ScTiNi in Pnma, (001) face, 3.7 Å thick by HISS -> work function 2.79 eV
AuAsS4 in P-1, neutral vacant Au site (site 1 of 2), 36-atom simulation cell, with respect to the elemental phases by DFT (PBEsol) (remark: doubtful: it includes the strain energy of another functional's geometry) -> formation energy 1.04 eV
MgZnPt6 in Fm-3m by DFT (r2SCAN) -> volume 15.0 Å³/atom
Ta3Sn in Pm-3n by SG4 -> density of states within about 0.4 eV of the Fermi level 1.010 states/eV per atom
Cd4SeTe3 in P-4m2, neutral vacant Se site, 32-atom simulation cell, with respect to the elemental phases by DFT (PBEsol) -> formation energy 2.56 eV
half-Heusler TiIrAs, (110) face, 6.2 Å thick by r2SCAN+SOC -> work function 4.18 eV
TaRu2Ge in I4/mmm by hybrid DFT (HSE06) (remark: doubtful: it includes the strain energy of another functional's geometry) -> formation energy -0.57 eV/atom
Mg4La2IrRh in Amm2 by PET-OMAD-S (machine-learned potential) -> formation energy -0.45 eV/atom